one Ca atom on an unsupported 1H-MoS<sub>2</sub> monolayer in which a single Mo is replaced with Nb, at the saddle point for penetration through the sheet by r2SCAN+rVV10 → distance from the sheet's mid-plane 0.00 Å, Bader charge of Ca 1.20 e, Hirshfeld moment of Ca 0.05 μB, net spin moment 1 μB, shortest Ca-Mo distance 2.31 Å, shortest Ca-S distance 2.45 Å
one Sr atom on free-standing monolayer 1H-MoSe2 with two neighbouring empty Se columns, where it lands by r2SCAN+rVV10 (remark: this method missed its lab check) → distance from the sheet's mid-plane 2.63 Å
one Ca atom on free-standing graphene with a six-atom hole (one ring) whose 6 rim atoms each carry one F, where it lands by r2SCAN+rVV10 (remark: this method missed its lab check) → distance from the sheet's mid-plane 0.96 Å
isolated Sr atom on a suspended pristine 1T-HfS<sub>2</sub> monolayer, as adsorbed by r2SCAN+rVV10 (remark: this method missed its lab check) → distance from the sheet's mid-plane 3.23 Å
individual Sc atom on a free-standing 1H-WSe<sub>2</sub> membrane with a hole of one W atom and the six Se atoms bonded to it, at the saddle point for penetration through the sheet by r2SCAN+rVV10 → distance from the sheet's mid-plane 1.17 Å, Bader charge of Sc 1.62 e, Hirshfeld moment of Sc 0.09 μB, net spin moment 1 μB, shortest Sc-Se distance 2.59 Å, shortest Sc-W distance 2.93 Å
one cesium atom on an unsupported 1T-ZrS<sub>2</sub> monolayer with two sulfur vacancies, one on each side, at the closest possible distance, as adsorbed by r2SCAN+rVV10 (remark: this method missed its lab check) → distance from the sheet's mid-plane 3.47 Å
one Ca atom on free-standing monolayer 1T-PtS2 with two S vacancies, one in each face and as close as they can be, at the transition state for passing through by r2SCAN+rVV10 → distance from the sheet's mid-plane 1.88 Å, Bader charge of Ca 1.49 e, Hirshfeld moment of Ca 0.11 μB, net spin moment 0.0 μB, shortest Ca-Pt distance 2.80 Å, deformation energy of the sheet 2.52 eV
one O atom on free-standing graphene with a four-atom hole (one C and its three neighbours), where the atom lands by r2SCAN+rVV10 (remark: bonds of the sheet break open) → distance from the sheet's mid-plane 0.00 Å, Bader charge of O -1.16 e, magnetic moment in the PAW sphere of O 0.00 μB, shortest distance from the guest O to the sheet's C 1.36 Å, largest displacement of an atom of the sheet 0.33 Å, net spin moment 0.00 μB
isolated F atom on unsupported graphene containing an SW(55-77) defect, where the atom lands by r2SCAN+rVV10 → distance from the sheet's mid-plane 1.94 Å, Bader charge of F -0.62 e, magnetic moment in the PAW sphere of F 0.00 μB, shortest distance from the guest F to the sheet's C 1.45 Å, largest displacement of an atom of the sheet 0.68 Å, net spin moment 0.00 μB
one B atom on free-standing pristine monolayer 1H-MoS2, at the transition state for passing through by r2SCAN+rVV10 (remark: the top may be in a higher spin state; the top is a crossing of two spin states, not a saddle) → distance from the sheet's mid-plane 1.07 Å, Bader charge of B 0.80 e, magnetic moment in the PAW sphere of B 0.01 μB, shortest distance from the guest B to the sheet's S 1.88 Å, shortest distance from the guest B to the sheet's Mo 2.29 Å, largest displacement of an atom of the sheet 0.23 Å
one Cl atom on free-standing graphene with a divacancy whose 4 rim atoms are replaced by N and O in turn, where the atom lands by r2SCAN+rVV10 → distance from the sheet's mid-plane 2.21 Å, Bader charge of Cl -0.34 e, magnetic moment in the PAW sphere of Cl 0.03 μB, shortest distance from the guest Cl to the sheet's C 1.96 Å, largest displacement of an atom of the sheet 0.42 Å, net spin moment 1 μB
one Cl atom on free-standing pristine monolayer 1H-WSe2, at the transition state for passing through by r2SCAN+rVV10 (remark: bonds of the sheet break open; new bonds form within the sheet) → distance from the sheet's mid-plane 0.99 Å, Bader charge of Cl -0.49 e, magnetic moment in the PAW sphere of Cl 0.00 μB, shortest distance from the guest Cl to the sheet's Se 2.30 Å, shortest distance from the guest Cl to the sheet's W 2.45 Å, largest displacement of an atom of the sheet 1.47 Å
individual Mo atom on a free-standing 1H-WS<sub>2</sub> membrane with a hole of one W atom and the six S atoms bonded to it, in its most strongly bound position by r2SCAN+rVV10 → distance from the sheet's mid-plane 0.11 Å, Bader charge of Mo 0.47 e, Hirshfeld moment of Mo 2.40 μB, net spin moment 0.0 μB, shortest Mo-W distance 2.98 Å
one Re atom on free-standing monolayer 1H-WSe2 with two neighbouring empty Se columns, at its deepest site by r2SCAN+rVV10 (remark: at its deepest site the atom has taken the place of one W, which it pushed off) → distance from the sheet's mid-plane 0.34 Å, Bader charge of Re -0.07 e, Hirshfeld moment of Re 0.36 μB, net spin moment 1 μB, shortest Re-Se distance 2.45 Å, shortest Re-W distance 2.46 Å
one scandium atom on an unsupported 1T-HfSe<sub>2</sub> monolayer with two selenium vacancies, one on each side, at the closest possible distance, at the saddle point for penetration through the sheet by r2SCAN+rVV10 → distance from the sheet's mid-plane 0.61 Å, Bader charge of Sc 1.23 e, shortest Sc-Se distance 2.68 Å, shortest Sc-Hf distance 2.94 Å, deformation energy of the sheet 1.08 eV